Computed values

We ran r2SCAN+SOC on Ga substituting for Pb (site 2 of 2) in LiIrPb2O6 (R3) (1 in 8) and found that its substitution energy is -1.4 eV.
When Se substituting for O in antiperovskite Ba3SnO (Pm-3m) (1 in 8) is calculated with r²SCAN, the substitution energy is 2.8 eV.
When SrCaAg3 (001) (Cmcm) (9.3 Å film) is calculated with r2SCAN+SOC (remark: doubtful: it includes the strain energy of another functional's geometry), the surface energy is 0.8 J/m2.
We ran PBEsol+D3(BJ) on the (100) surface of RbNaSe (P4/nmm) (12.0 Å film) (remark: doubtful: it includes the strain energy of another functional's geometry) and found that its surface energy is 0.5 J/m2.
When PtAuPdCu3 (I4/mmm) is calculated with DFT-LDA, the density of states within about 0.4 eV of the Fermi level is 0.476 states/eV per atom.
When a neutral Ba-on-Bi antisite in BaAu3Bi3 (P63/m) (28-atom cell, from the pure elements) is calculated with DFT-LDA (remark: doubtful: it includes the strain energy of another functional's geometry), the formation energy is -1.9 eV.
We ran r²SCAN on the (010) surface of Ca2LaIr (Pnma) (4.8 Å film) and found that its surface energy is 0.6 J/m2.
We ran PBEsol+DMFT on TaRh3 (0001) (P63/mmc) (8.8 Å film) and found that its largest lasting moment of a d shell in the paramagnet is 0.151 μB, its largest instantaneous moment of a d shell is 1.273 μB and its mass enhancement of the quasiparticles is 1.150.